First-principles data

When Ca2ZrPbO6 [R3] is calculated with vdW-DF2, the K<sub>0</sub> is 110 GPa. We ran DFT-PBEsol on Rh<sub>5</sub>NiAl<sub>4</sub> [P4/mmm] and found that its K<sub>0</sub> is 217 GPa. When InGaSe<sub>3</sub> [Cc] is calculated with DFT-PBEsol, the K<sub>0</sub> is 29 GPa. We ran MACE-MPA-0 (machine-learned potential) on MnFe<sub>2</sub>CoNi<sub>2</sub> [P4/mmm] and found that its K<sub>0</sub> is 117 GPa. We ran SevenNet-l3i5 (machine-learned potential) on RuNi<sub>2</sub>Cu [P-6m2] and found that its K<sub>0</sub> is 227 GPa. We ran MACE-MPA-0 (machine-learned potential) on Cu<sub>2</sub>HgSnSe<sub>3</sub>S [Cm] and found that its K<sub>0</sub> is 52 GPa. We ran DFT-r2SCAN on TiPdIn [P-62m] and found that its K<sub>0</sub> is 133 GPa. When Ba4PdAu [C2/c] is calculated with SevenNet-l3i5 (machine-learned potential), the K<sub>0</sub> is 36 GPa. We ran DFT-PBEsol on Sc<sub>8</sub>As<sub>4</sub>S<sub>3</sub> [C2/m] and found that its K<sub>0</sub> is 90 GPa. When LaPd2Zn2 [Fmmm] is calculated with MACE-MPA-0 (machine-learned potential), the K<sub>0</sub> is 77 GPa. When Co<sub>6</sub>Fe<sub>3</sub>AlIn<sub>2</sub> [Immm] is calculated with DFT-PBEsol, the K<sub>0</sub> is 193 GPa. When Ga<sub>4</sub>AlSb<sub>5</sub> [I-4m2] is calculated with DFT-PBEsol, the K<sub>0</sub> is 52 GPa. When Be<sub>3</sub>HgTe<sub>2</sub>S<sub>2</sub> [Cmm2] is calculated with DFT-r2SCAN, the K<sub>0</sub> is 65 GPa. When YNi<sub>4</sub>Ga<sub>2</sub>Al [R-3m] is calculated with DFT-r2SCAN, the K<sub>0</sub> is 129 GPa. We ran GAM on chalcopyrite BeSiAs<sub>2</sub> [I-42d] and found that its K<sub>0</sub> is 71 GPa. We ran MACE-MPA-0 (machine-learned potential) on Hf<sub>2</sub>Ru<sub>6</sub>C [Fm-3m] and found that its K<sub>0</sub> is 245 GPa.